Simulation summary

We ran DFT-r2SCAN on the (11-20) face of CdIn4As4Se [R3m, no. 160] (film 6.5 angstroms in thickness) and found that its γ_surf is 0.57 J/m^2.
When the (100) face of CoNiGe [Pmc21, no. 26] (film 9.4 angstroms in thickness) is calculated with DFT (LDA) (remark: doubtful: it includes the strain energy of another functional's geometry), the γ_surf is 2.55 J/m^2.
When the (100) face of NbW [P4/nmm, no. 129] (film 11.3 angstroms in thickness) is calculated with DFT-HSE06 (remark: doubtful: it includes the strain energy of another functional's geometry), the γ_surf is 2.98 J/m^2.
We ran DFT (LDA) on the (111) face of Ti3Te [Pm-3m, no. 221] (film 14.1 angstroms in thickness) (remark: doubtful: it includes the strain energy of another functional's geometry) and found that its γ_surf is 1.50 J/m^2.